Density: theory against experiment

Ba4Mn3N6 (Pbcn). Calculations give 5.92 g/cm³ with r2SCAN. In the lab it is 5.94 g/cm³ (298 K, X-ray density, synchrotron powder XRD).

reidite (ZrSiO4). Calculations give 5.16 g/cm³ with SCAN, 5.181 g/cm³ with PBEsol, 5.036 g/cm³ with PBE, 5.19 g/cm³ with HSE06, 5.18 g/cm³ with r²SCAN+rVV10, 5.29 g/cm³ with HSEsol, 5.15 g/cm³ with r2SCAN and 5.19 g/cm³ with PBE0. In the lab it is 5.19 g/cm³ (scheelite type) and 5.16 g/cm³ (reidite, scheelite type).

PbTi3O7 (P21/m). Calculations give 5.79 g/cm³ with r²SCANh, 5.74 g/cm³ with r2SCAN, 5.77 g/cm³ with HSE06 and 5.8 g/cm³ with r²SCAN+rVV10. In the lab it is 5790 kg/m³, or 5.79 g/cm³ (monoclinic).

Pd5AlI2 (I4/mmm). Calculations give 8.653 g/cm³ with PBE+D3(BJ), 7.57 g/cm³ with PBE, 7.94 g/cm³ with r2SCAN, 8.32 g/cm³ with rev-vdW-DF2 and 8.33 g/cm³ with r²SCAN+rVV10. Measurements give 8.405 g/cm³ (single crystal, X-ray density, X-ray diffraction).

PbCu(AsO4)(OH) (Pnma). Calculations give 6.56 g/cm³ with r2SCAN. Measurements give 6.49 g/cm³ (duftite, from lattice constants, X-ray), 6.57 g/cm³ (duftite-α, calculated from cell, X-ray cell) and 6.4 g/cm³ (duftite-α, measured specific gravity, natural mineral).

CsNdCdTe3 (Cmcm). Calculations give 5.91 g/cm³ with HSE06+D3, 5.58 g/cm³ with r²SCAN+rVV10 and 5.35 g/cm³ with r2SCAN. Measurements give 5.596 g/cm³ (orthorhombic, calculated from X-ray cell).

lawsonite (CaAl2Si2O7(OH)2·H2O) (Cmcm). Calculations give 3.09 g/cm³ with r2SCAN. In the lab it is 3.094 g/cm³ (lawsonite, calculated from X-ray cell) and 3.1 g/cm³ (lawsonite).

B5H9 (I4mm). Calculations give 0.81 g/cm³ with r²SCAN+D4, 0.74 g/cm³ with r2SCAN, 0.835 g/cm³ with rev-vdW-DF2 and 0.82 g/cm³ with r²SCAN+rVV10. Experiment gives 0.76 g/cm³ (tetragonal, single crystal).

antifluorite K2PtCl6. Calculations give 3.5 g/cm³ with HSEsol, 3.524 g/cm³ with PBEsol, 3.43 g/cm³ with r2SCAN, 3.224 g/cm³ with PBE, 3.49 g/cm³ with vdW-DF-cx and 3.58 g/cm³ with r²SCAN+rVV10. In the lab it is 3.499 g/cm³ (cubic, 297 K), 3.5 g/cm³ (cubic, 298 K) and 3.474 g/cm³.

SmMn2O5 mullite. Calculations give 6.22 g/cm³ with r²SCAN+U and 6.28 g/cm³ with r2SCAN. In the lab it is 6.25 g/cm³ (X-ray).

Be(NO3)2·4H2O (I-42d). Calculations give 1.7 g/cm³ with r²SCAN+rVV10. In the lab it is 1.59 g/cm³ (single crystal, measured density).

osarsite (OsAsS) (P21/c). Calculations give 10.2 g/cm³ with HSE06, 10.11 g/cm³ with r²SCAN+rVV10, 10.14 g/cm³ with PBEsol and 10.03 g/cm³ with r2SCAN. Experiment gives 10.03 g/cm³ (arsenopyrite type, 298 K, X-ray density) and 10.07 g/cm³ (arsenopyrite type, 298 K, X-ray density).

NpAl4 (Imma). Calculations give 6.03 g/cm³ with r2SCAN. Measurements give 6.037 g/cm³ (X-ray density).

Mg3Bi2 (P-3m1). Calculations give 6.27 g/cm³ with HSE06+D3. In the lab it is 5.945 g/cm³ (298 K).

orthorhombic CrAs. Calculations give 7.027 g/cm³ with PBEsol and 6.619 g/cm³ with PBE. Measurements give 6.81 g/cm³ (B31 (MnP type)).

FeB-type ThSi. Calculations give 8.86 g/cm³ with r2SCAN, 9.18 g/cm³ with PBEsol, 8.93 g/cm³ with derived from the RPA on the volume (on r²SCAN's orbitals), 8.89 g/cm³ with PBE and 8.94 g/cm³ with r²SCAN+rVV10. In the lab it is 8.92 g/cm³ (orthorhombic, theoretical (X-ray) density), 9.03 g/cm³ (B27, calculated from lattice constants, X-ray), 9.08 g/cm³ (FeB type, x-ray) and 8.962 g/cm³ (X-ray).